an unsupported (011) nanosheet comprising 8 cationic layers of orthorhombic Pca21-Hf$_{0.5}$Zr$_{0.5}$O$_{2}$ (polarized along c, alternating planes of hafnium and zirconium, 3 oxygen per 37 Å² of each face exchanged for 2 fluorine apiece) was studied in r2SCAN+rVV10 (remark: not checked against measurements), where its cation interlayer relaxation Δd_7,8 vs. bulk (counted from the P+ surface) equals -4.7 %.